Computed values

We ran hybrid DFT (HSE06) on the (101̄0) facet of Ag₅Cu₄ (space group P31m, #157) (8.3 Å thick) (remark: doubtful) and found that its density of electronic states g(E) within roughly 0.2 eV on either side of the Fermi level is 0.207 states/eV per atom. When the (112̄0) facet of Ni₂P₂Ta (space group P3̄m1, #164) (14.6 Å thick) is calculated with DFT (r2SCAN), the density of electronic states g(E) within roughly 0.2 eV on either side of the Fermi level is 0.529 states/eV per atom. When the (001) facet of GeLaRh (space group C2/m, #12) (10.4 Å thick) is calculated with WC, the density of electronic states g(E) within roughly 0.2 eV on either side of the Fermi level is 0.590 states/eV per atom. We ran rev-vdW-DF2 on AuV₈ (space group I4/mmm, #139) and found that its density of electronic states g(E) within roughly 0.2 eV on either side of the Fermi level is 1.014 states/eV per atom. When the (010) facet of C₂Mo₃N₂Zr (space group C2/m, #12) (4.4 Å thick) is calculated with r2SCAN+SOC, the density of electronic states g(E) within roughly 0.2 eV on either side of the Fermi level is 0.434 states/eV per atom. When the (001) facet of rock salt CTh (5.3 Å thick) is calculated with r2SCAN+SOC, the density of electronic states g(E) within roughly 0.2 eV on either side of the Fermi level is 0.251 states/eV per atom. When the (100) facet of HfN₂Nb (space group Pbcm, #57) (12.2 Å thick) is calculated with HISS+SOC, the density of electronic states g(E) within roughly 0.2 eV on either side of the Fermi level is 0.299 states/eV per atom. When AgSc₄Zn (space group P4/mmm, #123) is calculated with DFT-PBEsol, the density of electronic states g(E) within roughly 0.2 eV on either side of the Fermi level is 1.673 states/eV per atom. We ran HISS on a (110) film of TiV2Mo (about 9 Å thick, with Ta for the outermost Ti) and found that its density of electronic states g(E) within roughly 0.2 eV on either side of the Fermi level is 0.842 states/eV per atom. We ran hybrid DFT (HSE06) on the (110) facet of IrSiTa (space group Pnma, #62) (9.7 Å thick) and found that its density of electronic states g(E) within roughly 0.2 eV on either side of the Fermi level is 0.377 states/eV per atom. When the (100) facet of CuTiZr (space group P4/nmm, #129) (6.1 Å thick) is calculated with r2SCAN+rVV10, the density of electronic states g(E) within roughly 0.2 eV on either side of the Fermi level is 1.210 states/eV per atom. When AgAl₄Co₂Ni (space group Cmmm, #65) is calculated with DFT-PBEsol, the density of electronic states g(E) within roughly 0.2 eV on either side of the Fermi level is 0.481 states/eV per atom, the G_VRH is 72.90 GPa, the polycrystalline Young's modulus (Hill) is 190.1 GPa, the Poisson's ratio (Voigt–Reuss–Hill average) is 0.304, the longitudinal wave speed c_L in a polycrystal is 6.303 km s⁻¹ and the speed of sound (shear waves, polycrystal) is 3.347 km s⁻¹. When the (001) facet of In₂NiY (space group Cmcm, #63) (10.9 Å thick) is calculated with DFT (LDA), the density of electronic states g(E) within roughly 0.2 eV on either side of the Fermi level is 0.805 states/eV per atom. When the (101̄0) facet of CoIn (space group P6/mmm, #191) (10.4 Å thick) is calculated with r2SCAN+rVV10, the density of electronic states g(E) within roughly 0.2 eV on either side of the Fermi level is 0.435 states/eV per atom and the largest local magnetic moment (spin contribution) is 1.864 Bohr magnetons. When the (001) facet of Al₄FeLa (space group Pmma, #51) (13.8 Å thick) is calculated with optPBE-vdW, the density of electronic states g(E) within roughly 0.2 eV on either side of the Fermi level is 0.683 states/eV per atom. We ran vdW-DF-C09 on the (001) facet of In₄IrLa (space group Pmma, #51) (14.9 Å thick) and found that its density of electronic states g(E) within roughly 0.2 eV on either side of the Fermi level is 0.422 states/eV per atom. When the (110) facet of fcc Ru (12.0 Å thick) is calculated with DFT (r2SCAN), the density of electronic states g(E) within roughly 0.2 eV on either side of the Fermi level is 1.107 states/eV per atom. We ran hybrid DFT (HSE06) on a (0001) slab of GeIrZn₂ (slab thickness of about 8 Å, surface indexed in the ordered cell) and found that its density of electronic states g(E) within roughly 0.2 eV on either side of the Fermi level is 0.186 states/eV per atom. When TiNb4 (space group C2/m) is calculated with DFT (LDA), the density of electronic states g(E) within roughly 0.2 eV on either side of the Fermi level is 1.517 states/eV per atom. When a (100) film of Mn3Ga2Al2 (about 8 Å thick (on the ordered crystal's own axes)) is calculated with DFT-PBEsol, the density of electronic states g(E) within roughly 0.2 eV on either side of the Fermi level is 0.651 states/eV per atom, the spin polarization ratio near the Fermi energy is -1.10 % and the largest local magnetic moment (spin contribution) is 3.067 Bohr magnetons. We ran hybrid DFT (HSE06) on Fe₂Ni₂PdPt (space group P4/mmm, #123) and found that its density of electronic states g(E) within roughly 0.2 eV on either side of the Fermi level is 0.353 states/eV per atom and its spin polarization ratio near the Fermi energy is -40.19 %. We ran DFT (r2SCAN) on the (110) facet of AuPd₂Zn (space group Fm3̄m, #225) (11.0 Å thick) and found that its density of electronic states g(E) within roughly 0.2 eV on either side of the Fermi level is 0.245 states/eV per atom. When Mo₅Ta (space group P3̄m1, #164) is calculated with DFT (r2SCAN), the density of electronic states g(E) within roughly 0.2 eV on either side of the Fermi level is 0.502 states/eV per atom. We ran DFT-PBEsol on a (110) slab of Hf₃Pt₂Sc (slab thickness of about 8 Å, indexed in the ordered cell, Sc atoms nearest the surface replaced with Ti) and found that its density of electronic states g(E) within roughly 0.2 eV on either side of the Fermi level is 0.961 states/eV per atom, its spin polarization ratio near the Fermi energy is 4.78 % and its largest local magnetic moment (spin contribution) is 0.688 Bohr magnetons.